Simulation summary

Task: estimate the r²SCAN result for an O-vacancy–2H complex near the interface of an orthorhombic HfO2(100) layer on amorphous SiO2 (0.3 Å into the orthorhombic HfO2 from interface 1) (remark: one site in one model; includes a wider rearrangement of the stack; not checked against measurements).
Answer: binding energy (positive if bound) relative to 2 separate atoms of interstitial H 6.4 Å into the amorphous SiO2 (Fermi level at mid-gap of orthorhombic HfO2) 2.05 eV